At the r2SCAN+rVV10 level, Rb$_2$WCl$_6$ [I4/mmm] shows a magnetic moment per atom of 0.00 μB per atom.